Calculated properties

| compound | case | theory | net Bader charge on the Co atom [e] | total Bader charge on the ligands [e] | outward atomic displacement of Co [angstrom] | minimum Co-surface bond length [angstrom] | residual coordination number of the Co atom to the surface |
|---|---|---|---|---|---|---|---|
| CoCl₂(101̄4) plus one CoCl₂ unit | added Co atom (originally bonded to 4 Cl) carrying 1 NMe2 (the surface has 1 Cl fewer), surface unit cell of 1.49 nm² | r2SCAN+rVV10 | 1.05 | -0.39 | 0.16 | 2.20 | 3 |